Simulation summary

compound & symmetry & case & theory & remark & result \\
\hline
bixbyite In$_{2}$O$_{3}$ & Ia$\bar{3}$ & N on the O site next to N on the O site, defect charge +1, C2 point symmetry & HSE06 at r²SCAN's lattice & - & bond length r(N–N) in the defect center 1.396 Å \\
a-GeSe$_{2}$ & - & one Ne atom & PBE0-D3(BJ) on r²SCAN+rVV10 geometries & not checked against measurements; a learned potential made the glass & energy of solution at the energetically preferred site (w.r.t. the free gas, negative means bound, median of 5 model cells) -0.07 eV \\
B4 ZnO & - & Cu on the Zn site next to S on the O site, charge +2, spin 1/2, about C1 symmetry, nucleus: Zn with 4 O at 1.91 to 2.03 Å and 1 Cu at 2.59 Å, 2.59 Å from the atom with the most spin & DD-PBE0 on HSE06 geometries & the sign means little, as η is near 1 & quadrupole coupling constant of ⁶⁷Zn 15.8 MHz \\
hydroxylated (010) face of beta-Ga$_{2}$O$_{3}$ bearing 5.8 terminal and 5.8 bridging OH groups per square nanometer & - & O atom (in C4H10GaO; bonded to C and Ga, and to Ga of the surface; accepting an H bond from O) of the adsorbed product of the step O-GaEt2* + N2O → O-GaEt(OEt)* + N2 (earlier: GaEt3 binds at O-H and loses Et as C2H6), surface coverage 0.73 nm⁻² & PBEsol ΔSCF on r²SCAN+rVV10 geometries & not checked against measurements; the product may have lower forms & ΔBE(O 1s) vs. O bonded to N in N$_{2}$O(g) -4.89 eV \\
amorphous gallium zinc oxide with an atomic Ga:Zn ratio of 1:5 & - & O atom (bonded to 1 Ga and 2 Zn; 2.86 Å from the defect) at interstitial H (charge -1; as H on metal; nearest metals Zn at 1.7 Å, Zn at 1.7 Å, Ga at 2.9 Å, Zn at 3.2 Å and Zn at 3.2 Å) & DFT-r2SCAN & such values missed their lab check; a learned potential made the glass; usually not the lowest form at this charge & ¹⁷O C_Q 4.63 MHz; EFG asymmetry parameter η 0.32 \\
rutile SnO2 & P42/mnm & Ga on Sn's site next to In on Sn's site, charge -1, spin 1/2, about Cs symmetry, nucleus: Sn with 6 O at 2.05 to 2.09 Å, 3.61 Å from the atom with the most spin & r²SCAN on HSE06 geometries & - & ∫(ρ↑ − ρ↓) dV over the atom's Voronoi cell -0.001 electrons \\
α-cristobalite SiO2(101) with 4.9 single silanols per nm² & - & band of the bend of CH bonded to two C and Hf (the 6th highest in wavenumber of 7 such; one mode per cell) at the reacting site after the step O-H* + Hf(MeCp)2Me(OMe) → O-Hf(MeCp)Me(OMe)* + MeCpH, 1.6 nm² cell & rev-vdW-DF2 & not checked against measurements; the product may have lower forms & I$_{IR}$ per cell (E ⊥ surface) 14 km/mol \\
amorphous multicomponent oxide with In, Ga and Zn cations in a mole ratio of 2:3:1 & - & O atom (of a hydroxyl; neighbours Ga at 1.88 Å (which has 4 O), In at 2.15 Å (6 O); H at 0.975 Å; 0.98 Å from the defect) at interstitial H (charge +1; as a hydroxyl; nearest metals Ga at 2.4 Å, Ga at 2.6 Å, In at 2.7 Å, Ga at 2.8 Å and Ga at 3.0 Å) & LAK ΔSCF on r²SCAN geometries & a learned potential made the glass; without the cell's charged background, about 0.2 eV higher per unit of positive charge & O 1s core-level binding energy shift relative to the O average in the defect-free film 1.86 eV \\
Sr- and W-codoped o-ZrO$_{2}$ (Pca2₁), Sr at 6.25% and W at 6.25% of the cation sublattice & - & zero pressure, one Zr$_{28}$Sr$_{2}$W$_{2}$O$_{64}$ SQS & r²SCAN+rVV10 & not checked against measurements & ε$_{∞}$ (mean) 5.09 \\
cubic CdTe & - & Pb on the Cd site & DD-RSH-CAM & spin-orbit coupling matters here, and is left out; a charge may not be stable & E(2+/1+) - E$_{VBM}$ 0.28 eV; E$_{CBM}$ - E(2+/1+) 1.69 eV \\
gas-phase ligand exchange between RuCl4 and SiH2I2 to form RuCl3I and SiH2ClI & - & - & transition-state theory with Eckart tunneling on r²SCAN-D4//ωB97X-D3(BJ) & not checked against measurements; a ground state's spin is unsure; part of the path wasn't followed, so the barrier may be higher & log10 of the high-pressure-limit rate constant (cm³ molecule⁻¹ s⁻¹) at 100 °C -23.1; log10 of the high-pressure-limit rate constant (cm³ molecule⁻¹ s⁻¹) at 200 °C -21.3; log10 of the high-pressure-limit rate constant (cm³ molecule⁻¹ s⁻¹) at 300 °C -20.2; log10 of the high-pressure-limit rate constant (cm³ molecule⁻¹ s⁻¹) at 400 °C -19.3 \\
reaction SiHCl$_{3}$* → SiHCl$_{2}$* + Cl* on Si-terminated IrSi(011) (axes b < a < c) precovered with 7.6 Si per nm² & - & 1.57 nm² surface supercell & rev-vdW-DF2 & not checked against measurements; the surface itself rearranges; a pose with a barely broken bond is lower; an adsorbed state may be short-lived & ΔE$_{r}$ (each adsorbed species calculated separately) -0.98 eV \\
β-Si$_{3}$N$_{4}$(0001) slab with 6.0 NH$_{2}$ and 6.0 NH surface sites per nm² & - & reaction Ta-N-H* + BCl3 → Ta-N-BCl2* + HCl (next cycle's ligand exchange; following N-H* + TaCl5 → N-TaCl4* + HCl and then N-TaCl4* + NH3 → N-TaCl3(NH2)* + HCl and then N-TaCl3(NH2)* + NH3 → N-TaCl2(NH2)2* + HCl and then N-TaCl2(NH2)2* + NH3 → N-TaCl(NH2)3* + HCl and then N-TaCl(NH2)3* + NH3 → N-Ta(NH2)4* + HCl; the grafted Ta is bonded to one NH of the surface), 1.50 nm² surface cell & RPBE//r²SCAN+rVV10 & r2SCAN+rVV10 missed its lab check on barriers & activation energy E$_{a}$ measured from the adsorbed state 0.95 eV; energy of the activated complex with the isolated reactants taken as zero -0.10 eV; reverse activation barrier from an intermediate 0.85 eV; overall barrier E$_{b}$ (biggest climb from any state to a downstream state, up to and including desorption) 0.95 eV \\
ordered Hf$_{0.5}$Zr$_{0.5}$O$_{2}$ & Pc & Al on the Zr site next to an O-site vacancy, polar orthorhombic phase, Hf and Zr in alternate (001) planes, charge 0, spin 1/2, on the O site with 2 Hf and 2 Zr at a mean 2.19 Å, about C1 symmetry, nucleus: Hf with 6 O at 2.03 to 2.23 Å, 3.52 Å from the atom with the most spin & DFT-HSE06 & hardly checked against measurements for such a metal; the isotropic part lacks core polarization & hafnium-177 hyperfine interaction tensor eigenvalue closest to zero 70.4 MHz; intermediate-magnitude principal value of the ¹⁷⁷Hf hyperfine tensor 75.6 MHz; ¹⁷⁷Hf principal hyperfine coupling constant (largest in magnitude) 104 MHz \\
nitrogen substituting for oxygen near the interface of amorphous HfO$_{2}$ on amorphous InGaZn$_{4}$O$_{7}$ & - & layer: amorphous InGaZn$_{4}$O$_{7}$, distance from interface 2: 0.8 Å, bonded atoms: 1 Hf + 1 In + 2 Zn & TASK & one site in one model; a metastable level in HSE06; the glass itself may hold the carrier; the same calculation in HSE06 missed its lab check & E$_{t}$ − E$_{v}$ (0/-1), a-InGaZn$_{4}$O$_{7}$ 0.83 eV \\
otherwise H-covered Si(001)-2×1, with its top layer of Ge & - & reaction B(C2H5)2* → BH(C2H5)* + C2H4(g) (β-hydride elimination; the group's β H atom goes to the B atom that bore the alkyl) at the two atoms of one dimer (Ge-B(C2H5)2 and Ge-H), 2.36 nm² surface cell & RPBE//r²SCAN+rVV10 & not checked against measurements & energy of the separated products relative to the initial state 1.14 eV \\
the reaction SiH2Cl2* → SiHCl2* + H* on Si-terminated MnP-type RhSi(011) (axes b < a < c) precovered with 4.4 PF3 per nm² & - & 1.58 nm² cell & rev-vdW-DF2 & - & breaking Si-H bond distance at the TS 1.63 Å; transition-state imaginary-mode wavenumber with immobile slab atoms, sign dropped 53 cm⁻¹; Q$_{ads}$^TS (Bader, net) 0.05 e; zero-point vibrational energy correction to the forward reaction barrier -0.02 eV \\
decomposition of surface-bound cyclopentadienyl into an adsorbed CCHCHCHCH ring and one hydrogen adatom on the aluminum-terminated (10$\bar{1}$1) face of Ni$_{2}$Al$_{3}$ & - & - & harmonic transition-state theory on rev-vdW-DF2 & this method missed its lab check on barriers; a much lower path may exist & log10 of the rate constant of the forward reaction in s⁻¹ at 200 °C -2.0; log10 of the rate constant of the forward reaction in s⁻¹ at 300 °C 0.7; log10 of the rate constant of the forward reaction in s⁻¹ at 400 °C 2.6; log10(k$_{rev}$/s⁻¹) at 300 °C, per site at unit coverages -0.6 \\
bulk HfF$_{4}$ crystal & C2/c & etch reaction HfF4(s) + 2 THF(g) → HfF4(THF)2(g) & rev-vdW-DF2//r²SCAN+rVV10 & only r2SCAN+rVV10 has a lab check's verdict & overall reaction energy per removed atom 0.25 eV \\
reaction Co(CO)$_{2}$* → Co(CO)* + CO* on Al/Co-terminated CoAl(110) precovered with 6.6 CO per nm² & - & 0.91 nm² surface supercell & harmonic transition-state theory on optB88-vdW//rev-vdW-DF2 & the same calculation in rev-vdW-DF2 missed its lab check on clean surfaces' barriers & log10(k$_{rev}$/s⁻¹) at 300 °C, per site at unit coverages 6.5 \\
ordered Mg$_{0.25}$Zn$_{0.75}$Se & P$\bar{4}$3m & Cu on the Zn site, alloy with ordered site occupancies & DFT-HSE06 & this method missed its lab check on levels & emission bandwidth at 300 K for electron capture by a center of charge 0 0.28 eV \\
a-InGaZnO$_{4}$ (cooling rate 270 K/ps) & - & mean spectrum of 8 random O atoms, quenched structure 5, no defects, broadening of 1 eV, energy axis shifted so the ZnO peak matches experiment & r²SCAN with half a core hole & not checked against measurements; a learned potential made the glass & maximum cross-section σ$_{max}$ of the 1st of 2 O K-edge absorption peaks 1.08 Mb; σ$_{peak}$ (O K-edge, 2nd of 2 peaks) 0.82 Mb \\
Si(111), with one Cl on each top Si atom, then modified (Cl replaced by F: 7.8 per nm²) & - & recoil ejection of F from the surface, kick along the outward normal to the F atom, which has 1 F-Si bond to the surface and is outermost, 1.15 nm² cell at 0 K, one trajectory after a recoil of 6.741 eV & r²SCAN molecular dynamics & - & perpendicular kinetic energy E$_{⊥}$ of F at 6.85 fs 4.94 eV; perpendicular kinetic energy E$_{⊥}$ of F at 15.34 fs 2.92 eV; perpendicular kinetic energy E$_{⊥}$ of F at 26.68 fs 1.56 eV; perpendicular kinetic energy E$_{⊥}$ of F at 39.22 fs 0.94 eV; perpendicular kinetic energy E$_{⊥}$ of F at 58.15 fs 0.60 eV \\
amorphous In-Ga oxide (In:Ga = 2:1) & - & O atom (bonded to 3 Ga; to 1 In and 2 Ga without the defect; 3.42 Å from the defect) at interstitial H (charge +1; as a hydroxyl; nearest metals Ga at 2.4 Å, In at 2.6 Å, Ga at 2.8 Å, Ga at 2.9 Å and In at 3.0 Å) & LAK on r²SCAN geometries & such values missed their lab check; a learned potential made the glass & ¹⁷O C_Q 4.05 MHz \\
Si–Ge bond cleavage in Si(GeH$_{3}$)(OH)$_{2}$-GeH$_{3}$ (a cluster model of SiGe) by OH⁻ in aqueous solution & - & cluster-continuum, 1 added explicit waters, etchant at 1 M, addition–elimination via an adduct & ωB97M-V/SMD//B3LYP-D4 & this method missed its lab check; with so few waters the separated reactants lie too high, so the etchant seems too reactive & electronic energy of the pre-reaction complex with respect to the separated reactants -86.6 kJ/mol; electronic energy of TS1 (Si–O bond formation and 2 H transfers) relative to the separated reactants -34.0 kJ/mol; electronic energy of the first intermediate (adduct) relative to the separated reactants -86.4 kJ/mol; ΔE(TS2, Si–Ge cleavage) relative to separated reactants -84.1 kJ/mol; INT2 electronic energy relative to infinitely separated reactants (bond broken, new substituent on the central atom) -123.6 kJ/mol; ΔE$_{el}$ of the H-transfer transition state TS3 vs. separated reactants -84.8 kJ/mol \\
reaction Ru(PhEt)(chd)* + O* → Ru(PhEt)* + cyclo[CH(O)CH2CH2CHCHCH]* on Ru(10-15) & - & PhEt: ethylbenzene, chd: 1,3-cyclohexadiene & harmonic transition-state theory on RPBE//rev-vdW-DF2 & an adsorbate's ring lies on the surface, and has nearly left its metal; the saddle is only one stage's, and another may be higher; the barrier may be too low, as DFT didn't follow the whole path; the barrier may be far too high, as the path may not begin at the reactant's lowest pose; the path may not begin at the reactant's pose; DFT didn't follow the whole path; the saddle is mainly another motion than the bond's breaking & log10(k$_{rev}$/s⁻¹) at 300 °C, per site at unit coverages -6.0 \\
gas-phase ion-pair formation e⁻ + MgCl(NEtMe) → MgCl⁻ + NEtMe⁺ (rearranged) + e⁻ & - & - & CCSD(T)//ωB97X-D3(BJ) & not checked against measurements & thermodynamic threshold (T = 0 K) 6.67 eV \\
bare monoclinic ZrO2(-111) & - & reaction Zr* + GeCl4(g) → [1 Ge in Zr's place]* + ZrCl4(g) at a top Zr atom (originally bonded to 6 O), 1.33 nm² cell & r²SCAN+rVV10 & not checked against measurements & ΔE$_{rxn}$ of the conversion 2.30 eV \\
polar orthorhombic (Pca21) Hf0.5Zr0.5O2 with uncompensated vacancies on 1.56% of the O sites & - & (111) film at 0% biaxial strain, one quasi-random Hf16Zr16O63 cell, uniform polarization reversal with oxygen crossing the cation planes, through Pbcm & DFT-r2SCAN & the same calculation in r2SCAN+rVV10 missed its lab check; real films switch at far lower fields & ideal coercive field from the steepest point of the switching energy profile, forward 16.2 MV/cm; intrinsic coercive field from max. dE/dP along the path, backward switching 16.4 MV/cm \\
ordered AlSb$_{0.125}$As$_{0.875}$ & F$\bar{4}$3m & Ir on the Al site, ordered alloy, 16e, first shell of 3 As and 1 Sb at 2.49 Å on average, atoms exchanged with elemental reservoirs & r²SCAN with HSE06 band edges & not checked against measurements & defect formation enthalpy with the Fermi energy at midgap 2.69 eV; defect charge state q (E$_{F}$ at midgap) 0.00 e \\
initially unpassivated palladium (111) surface with chlorine adsorbed to an areal density of 1.3 atoms/nm² & - & removal of one surface atom as Pd(g), surface unit cell of 0.79 nm² & rev-vdW-DF2//r²SCAN+rVV10 & not checked against measurements; an upper bound; its electronic state is in doubt; r2SCAN+rVV10's magnetism here may be an artefact & lowest-energy removal cost among the sites examined, any ligands taken off the surface 4.86 eV \\
CoSi & P213 & B migration by the interstitial mechanism, at the highest saddle for diffusion in three dimensions, B next to 3 Co and 1 Si, host Si displaced off the lattice sites & DFT-r2SCAN & - & QTAIM atomic charge q(B) -0.78 e; volume of the B atom's Bader basin 8.3 Å3 \\